Simulation summary

InGaZnO<sub>4</sub> (amorphous), In atom (with a share of the trapped electrons; neighbours O at 2.15, 2.25, 2.29 and 2.31 Å; nearest metal Zn at 2.88 Å; 2.98 Å from the defect) at interstitial H (charge -1; as a hydroxyl; nearest metals Zn at 2.3 Å, Ga at 2.3 Å, Ga at 2.5 Å, Ga at 2.6 Å and Zn at 2.9 Å) / HSE06 ΔSCF on r2SCAN geometries (remark: not checked against measurements; a learned potential made the glass; it may ionize in a larger cell; metals trap two of the electrons, and in HSE06 such forms are almost never as stable as charge +1; without the cell's charged background, about 0.2 eV higher per unit of positive charge) / core-level In 3d binding-energy shift (relative to its element's mean in the defect-free film): -1.05 eV
amorphous phase of In-Ga-Zn-O with 2:1:1 cation stoichiometry, nearest metal to an H on metal at an O vacancy holding one H (charge +1) / HSE06 ΔSCF on r2SCAN geometries (remark: not checked against measurements; a learned potential made the glass; without the cell's charged background, about 0.2 eV higher per unit of positive charge; some sites include a lasting rearrangement of the glass) / core-level In 3d binding-energy shift (relative to its element's mean in the defect-free film, mean over 7 sites where that is In): 0.16 eV / core-level In 3d binding-energy shift (relative to its element's mean in the defect-free film, lowest of 7 sites where that is In): -0.15 eV / core-level In 3d binding-energy shift (relative to its element's mean in the defect-free film, highest of 7 sites where that is In): 0.37 eV / core-level Zn 2p binding-energy shift (relative to its element's mean in the defect-free film, mean over 6 sites where that is Zn): 0.43 eV / core-level Zn 2p binding-energy shift (relative to its element's mean in the defect-free film, lowest of 6 sites where that is Zn): 0.18 eV / core-level Zn 2p binding-energy shift (relative to its element's mean in the defect-free film, highest of 6 sites where that is Zn): 0.85 eV
indium zinc oxide (amorphous, 1 In per 1 Zn), In atom (with a share of the trapped electrons; neighbours O at 2.10, 2.13, 2.19 and 2.21 Å; nearest metal Zn at 2.91 Å; 2.13 Å from the defect) at an O vacancy holding one H (charge -1; as H on metal; the missing O was bonded to 4 In; nearest metals In at 1.9 Å, In at 2.1 Å, In at 2.3 Å, In at 2.6 Å and Zn at 3.1 Å) / LAK ΔSCF on r2SCAN geometries (remark: not checked against measurements; a learned potential made the glass; it may ionize in a larger cell; metals trap two of the electrons, and in HSE06 such forms are almost never as stable as charge +1; without the cell's charged background, about 0.2 eV higher per unit of positive charge) / core-level In 3d binding-energy shift (relative to its element's mean in the defect-free film): -0.14 eV
indium gallium oxide (amorphous, 1 In per 2 Ga), In atom (with a share of the trapped electrons; neighbours O at 2.14, 2.18 and 2.31 Å; nearest metal Ga at 2.70 Å; 3.66 Å from the defect) at interstitial H (charge -1; as a hydroxyl; nearest metals In at 2.6 Å, In at 2.8 Å, Ga at 2.9 Å, Ga at 3.0 Å and Ga at 3.4 Å) / r2SCAN ΔSCF (remark: not checked against measurements; a learned potential made the glass; metals trap two of the electrons, and in HSE06 such forms are almost never as stable as charge +1; without the cell's charged background, about 0.2 eV higher per unit of positive charge) / core-level In 3d binding-energy shift (relative to its element's mean in the defect-free film): 0.30 eV
amorphous phase of In-Ga-Zn-O with 2:1:2 cation stoichiometry, In atom (neighbours O at 2.06, 2.17, 2.22 and 2.34 Å; H at 1.93 and 1.94 Å; nearest metal In at 2.88 Å; 1.93 Å from the defect) at an O vacancy holding two H (charge 0; as two H on metals; the missing O was bonded to 2 In and 2 Zn; nearest metals In at 2.2 Å, In at 2.2 Å, Zn at 2.6 Å, Zn at 3.1 Å and In at 3.7 Å) / HSE06 ΔSCF on r2SCAN geometries (remark: not checked against measurements; a learned potential made the glass) / core-level In 3d binding-energy shift (relative to its element's mean in the defect-free film): -0.41 eV
indium zinc oxide (amorphous, 1 In per 5 Zn), In atom (with a share of the trapped electrons; neighbours O at 2.08, 2.13 and 2.18 Å; nearest metal In at 2.98 Å; 1.76 Å from the defect) at an O vacancy (charge 0; the missing O was bonded to 3 In; nearest metals In at 1.8 Å, In at 1.9 Å, In at 2.3 Å, Zn at 3.1 Å and Zn at 3.2 Å) / HSE06 ΔSCF on r2SCAN geometries (remark: not checked against measurements; a learned potential made the glass) / core-level In 3d binding-energy shift (relative to its element's mean in the defect-free film): -0.04 eV
amorphous phase of In-Ga-Zn-O with 3:1:2 cation stoichiometry, metal with a share of the trapped electrons at an O vacancy (charge 0) / LAK ΔSCF on r2SCAN geometries (remark: not checked against measurements; a learned potential made the glass; some sites may ionize in a larger cell; some sites include a lasting rearrangement of the glass) / core-level In 3d binding-energy shift (relative to its element's mean in the defect-free film, mean over 21 sites where that is In): -0.39 eV / core-level In 3d binding-energy shift (relative to its element's mean in the defect-free film, lowest of 21 sites where that is In): -0.81 eV / core-level In 3d binding-energy shift (relative to its element's mean in the defect-free film, highest of 21 sites where that is In): 0.05 eV / scatter (1σ) of the core-level In 3d binding-energy shift (over 21 sites where that is In): 0.23 eV / core-level In 3d binding-energy shift (relative to its element's mean in the defect-free film, mean over the 5 sites where it's bonded to 3 O): -0.42 eV / core-level In 3d binding-energy shift (relative to its element's mean in the defect-free film, mean over the 9 sites where it's bonded to 4 O): -0.38 eV
In<sub>2</sub>O<sub>3</sub> (amorphous), In atom (with a share of the trapped electrons; neighbours O at 2.15, 2.23, 2.24, 2.36 and 2.36 Å; nearest metal In at 2.85 Å; 3.03 Å from the defect) at interstitial H (charge -1; as a hydroxyl; nearest metals In at 2.2 Å, In at 2.4 Å, In at 2.5 Å, In at 3.0 Å and In at 3.4 Å) / HSE06 ΔSCF on r2SCAN geometries (remark: not checked against measurements; a learned potential made the glass; it may ionize in a larger cell; metals trap two of the electrons, and in HSE06 such forms are almost never as stable as charge +1; without the cell's charged background, about 0.2 eV higher per unit of positive charge) / core-level In 3d binding-energy shift (relative to its element's mean in the defect-free film): -0.17 eV
amorphous In-Ga-Zn oxide (In:Ga:Zn = 1:1:2), In atom (neighbours O at 2.10, 2.13, 2.14, 2.20 and 2.31 Å; nearest metal Ga at 3.01 Å; 2.21 Å from the defect) at an O vacancy (charge +2; the missing O was bonded to 1 In and 2 Ga; nearest metals In at 2.2 Å, Ga at 3.0 Å, Ga at 3.0 Å, Zn at 3.1 Å and Ga at 3.4 Å) / r2SCAN ΔSCF (remark: not checked against measurements; a learned potential made the glass; without the cell's charged background, about 0.2 eV higher per unit of positive charge) / core-level In 3d binding-energy shift (relative to its element's mean in the defect-free film): 0.40 eV
amorphous phase of In-Ga-Zn-O with 2:2:1 cation stoichiometry, metal with a share of the trapped electrons at interstitial H (charge -1; with two electrons trapped on metals) / LAK ΔSCF on r2SCAN geometries (remark: not checked against measurements; a learned potential made the glass; without the cell's charged background, about 0.2 eV higher per unit of positive charge; some sites may ionize in a larger cell; some sites aren't minima in HSE06; some sites include a lasting rearrangement of the glass; most sites are probably less stable than at charge +1) / core-level In 3d binding-energy shift (relative to its element's mean in the defect-free film, mean over the 10 sites where it's bonded to 3 O): -0.28 eV / core-level In 3d binding-energy shift (relative to its element's mean in the defect-free film, mean over the 18 sites where it's bonded to 4 O): -0.42 eV / core-level In 3d binding-energy shift (relative to its element's mean in the defect-free film, mean over the 11 sites where it's bonded to 5 O): -0.50 eV / core-level Zn 2p binding-energy shift (relative to its element's mean in the defect-free film, mean over 6 sites where that is Zn): -0.27 eV / core-level Zn 2p binding-energy shift (relative to its element's mean in the defect-free film, lowest of 6 sites where that is Zn): -0.34 eV / core-level Zn 2p binding-energy shift (relative to its element's mean in the defect-free film, highest of 6 sites where that is Zn): -0.16 eV
amorphous phase of In-Ga-Zn-O with 3:2:1 cation stoichiometry, random atom, in the absence of defects / HSE06 ΔSCF on r2SCAN geometries (remark: not checked against measurements; a learned potential made the glass) / core-level In 3d binding-energy shift (relative to its element's mean in the defect-free film, highest of 4 sites): 0.30 eV / scatter (1σ) of the core-level In 3d binding-energy shift (over 4 sites): 0.19 eV / core-level O 1s binding-energy shift (relative to its element's mean in the defect-free film, mean over 16 sites): -0.23 eV / core-level O 1s binding-energy shift (relative to its element's mean in the defect-free film, lowest of 16 sites): -0.80 eV / core-level O 1s binding-energy shift (relative to its element's mean in the defect-free film, highest of 16 sites): 0.23 eV / scatter (1σ) of the core-level O 1s binding-energy shift (over 16 sites): 0.34 eV
amorphous phase of In-Ga-Zn-O with 1:1:4 cation stoichiometry, In atom (neighbours O at 2.13, 2.15, 2.18, 2.22, 2.32 and 2.36 Å; nearest metal Ga at 2.89 Å), pristine structure from quench run 4 / r2SCAN ΔSCF (remark: not checked against measurements; a learned potential made the glass) / core-level In 3d binding-energy shift (relative to its element's mean in the defect-free film): -0.01 eV